rev-vdW-DF2 run on dissociation of adsorbed CH3CH2CH2C into adsorbed CH3CH2CHC and H on Ru(10-15) finished: length of the breaking C-H bond in the transition state = 1.59 Å, modulus of the imaginary harmonic frequency of the transition structure on a rigid slab = 863 cm-1, net Bader charge on the adsorbate in the activated complex = -0.57 e, ΔZPE‡ (forward) = -0.13 eV
rev-vdW-DF2 run on reaction Mo(N(CH3)2)4* + O* → Mo(CH3NCH2)(N(CH3)2)3* + OH* on Mo(110) finished: length of the breaking C-H bond in the transition state = 1.48 Å, forming H-O bond distance at the TS = 1.24 Å, modulus of the imaginary harmonic frequency of the transition structure on a rigid slab = 1382 cm-1, net Bader charge on the adsorbate in the activated complex = -1.98 e, ΔZPE‡ (forward) = -0.19 eV
rev-vdW-DF2 run on the reaction cyclo[CH(O)CH2CH2CHCHCH2CH2CH]* → cyclo[CCH2CH2CH(O)CHCH2CH2CH]* + H* on Rh(111) finished: length of the breaking C-H bond in the transition state = 1.47 Å, modulus of the imaginary harmonic frequency of the transition structure on a rigid slab = 660 cm-1, net Bader charge on the adsorbate in the activated complex = -0.64 e, ΔZPE‡ (forward) = -0.20 eV
rev-vdW-DF2 run on the reaction Ir(MeCp)(chd)* + O* → Ir(cyclo[C(CH2)CHCHCHCH])(chd)* + OH* on Ir(111) precovered with 7.4 O per nm², 1.61 nm² cell, chd: 1,3-cyclohexadiene finished: length of the breaking C-H bond in the transition state = 1.39 Å, forming H-O bond distance at the TS = 1.21 Å, modulus of the imaginary harmonic frequency of the transition structure on a rigid slab = 1270 cm-1, net Bader charge on the adsorbate in the activated complex = 0.03 e, ΔZPE‡ (forward) = -0.14 eV